Simulation summary

When the reaction Ru(dmbd)(CO)3 → C9H9O3Ru* + H* (by C-H scission, with the H going to the surface's N; Ru(dmbd)(CO)3 = tricarbonyl(2,3-dimethylbutadiene)ruthenium) on pristine cubic TaN(100), distorted (1.54 nm² cell) is calculated with r²SCAN+rVV10 (remark: a structure isn't fully relaxed; the ideal slab's distortion is peculiar to this cell), the net Bader charge of the reacting Ta atom at the TS is 2.08 e, the net Bader charge of the reacting N atom at the TS is -1.70 e, the net Bader charge of the reacting C atom at the TS is -0.64 e and the net Bader charge of the reacting H atom at the TS is 0.34 e.
When the reaction [C4H9S]* + MoCl5 → Cl* + [C4H9S]MoCl4 at a full inhibitor layer of butanethiol (bound by BuSH + OH* → C4H9S* + H2O; 3.1 per nm²), less one molecule per cell, on amorphous Ta2O5 with 4.7 OH per 100 Å² of surface (1.27 nm² cell) is calculated with r²SCAN+rVV10 (remark: one patch of a glass that a learned potential made; the slab has a lower form), the net Bader charge of the reacting Ta atom at the TS is 2.90 e, the net Bader charge of the reacting S atom at the TS is -0.42 e, the net Bader charge of the reacting Mo atom at the TS is 1.95 e and the net Bader charge of the reacting Cl atom at the TS is -0.62 e.